Compound  Space group  Functional  Phonon-limited resistivity at 300 K, with spin-orbit coupling [μΩ cm]  Mean free path of electrons at 300 K, with spin-orbit coupling [nm]
TaSc2C2  No. 164  phonons alone in PBEsol, at 300 K, with spin-orbit coupling  15.76  10.6
TaMoTe4  Pmn21  phonons alone in PBEsol, at 300 K, with spin-orbit coupling  70.70  5.6
Pd2CoTe2  No. 72  phonons alone in PBEsol, at 300 K, with spin-orbit coupling  21.35  11.9
La4Te3  No. 65  phonons alone in PBEsol, at 300 K, with spin-orbit coupling  66.28  5.2
PdMgCa  No. 62  phonons alone in PBEsol, at 300 K, with spin-orbit coupling  9.39  18.6